Computed values

compound	space group	system	functional	result
nickel vanadium oxide NiV2O6	C2/c, #15	point defect Va_V^0	r2SCAN+U	change of the net moment by a vacancy -1 μB
Ba3SrMg2Si4O14	Cm	-	r²SCAN	net moment 0.00 μB per atom